With SevenNet-l3i5 (machine-learned potential), we obtain for Sn2CdZnO4 in P4/mmm a G_H of 28.93 GPa, an aggregate Young's modulus Y (VRH) of 80.79 GPa, a second-order elastic constant C11 of 170.8 GPa, a second-order elastic constant C12 of 105.1 GPa, a second-order elastic constant C13 of 105.8 GPa and a second-order elastic constant C33 of 193.7 GPa. Calculations on NaZrAl4 in Pm with PET-MAD-S 1.6 (machine-learned potential) yield a G_H of 23.57 GPa and an aggregate Young's modulus Y (VRH) of 63.32 GPa. Calculations on PbSi5 in C2/m with PET-OMat-S (machine-learned potential) yield a G_H of 39.84 GPa, an aggregate Young's modulus Y (VRH) of 100.0 GPa, a Poisson's ratio from the Hill-averaged bulk and shear moduli of 0.255, a polycrystalline longitudinal elastic wave velocity v_l of 5.422 km s⁻¹, a transverse elastic wave velocity in the polycrystal of 3.108 km s⁻¹ and a Debye temperature Θ_D from the average sound velocity of 359.8 K. With AM05, we obtain for NaIn3 in Pm-3m a G_H of 12.80 GPa, an aggregate Young's modulus Y (VRH) of 33.79 GPa, a second-order elastic constant C11 of 45.55 GPa, a second-order elastic constant C12 of 24.18 GPa, a second-order elastic constant C44 of 14.44 GPa and a Poisson's ratio from the Hill-averaged bulk and shear moduli of 0.320. Calculations on GeHf5N8 in Pm with PET-OMat-S+D3(BJ) (machine-learned potential) yield a G_H of 45.88 GPa, an aggregate Young's modulus Y (VRH) of 123.9 GPa, a Poisson's ratio from the Hill-averaged bulk and shear moduli of 0.351, a polycrystalline longitudinal elastic wave velocity v_l of 4.870 km s⁻¹, a transverse elastic wave velocity in the polycrystal of 2.335 km s⁻¹ and a Debye temperature Θ_D from the average sound velocity of 315.7 K. With MACE-MPA-0 (machine-learned potential), we obtain for CdHgZn2S4 in P3m1 a G_H of 20.47 GPa, an aggregate Young's modulus Y (VRH) of 54.80 GPa, a second-order elastic constant C11 of 82.08 GPa, a second-order elastic constant C12 of 43.05 GPa, a second-order elastic constant C13 of 37.96 GPa and a second-order elastic constant C33 of 111.0 GPa. Calculations on InGaAs2 in P3m1 with PBE (remark: doubtful) yield a G_H of 28.43 GPa, an aggregate Young's modulus Y (VRH) of 72.61 GPa, a second-order elastic constant C11 of 92.34 GPa, a second-order elastic constant C12 of 40.65 GPa, a second-order elastic constant C13 of 26.31 GPa and a second-order elastic constant C33 of 117.5 GPa. With r²SCAN+D4, we obtain for In2GaPSb2 in P3m1 (remark: doubtful) a G_H of 26.53 GPa, an aggregate Young's modulus Y (VRH) of 68.45 GPa, a second-order elastic constant C11 of 91.30 GPa, a second-order elastic constant C12 of 40.33 GPa, a second-order elastic constant C13 of 29.46 GPa and a second-order elastic constant C33 of 108.5 GPa.